Computed values

When hexagonal AlB<sub>5</sub>N<sub>6</sub> (P-62m) is calculated with DFT-r2SCAN (remark: doubtful: it includes the strain energy of another functional's geometry), the mixing energy relative to BN and AlN in the P-6m2 structure is 161.9 meV atom⁻¹.
We ran DFT-r2SCAN on orthorhombic Al<sub>2</sub>BN<sub>3</sub> (Amm2) (remark: doubtful: it includes the strain energy of another functional's geometry) and found that its mixing energy relative to BN and AlN in the P-6m2 structure is 118.8 meV atom⁻¹.
We ran SCAN on AlBN2 (P-6m2) (remark: doubtful: it includes the strain energy of another functional's geometry) and found that its mixing energy relative to BN and AlN in the P-6m2 structure is 704.8 meV atom⁻¹.